cubic CoSi$_2$ [Fm-3m, no. 225], fluorite phase, relaxed tensile test along [100], constant confining pressure of 4 GPa, σ and ε referenced to the hydrostatically compressed crystal by r2SCAN (remark: run without spin, though a magnetic state lies lower at the highest stress; past the first instability in r2SCAN) -> distance between the Si-Si neighbours that the load stretches most (at 60% tensile strain) 4.223 Å, distance between the Si-Si neighbours that the load stretches most (at 62.5% tensile strain) 4.289 Å, distance between the Si-Si neighbours that the load stretches most (at 65% tensile strain) 4.355 Å, distance between the Si-Si neighbours that the load stretches most (at 67.5% tensile strain) 4.421 Å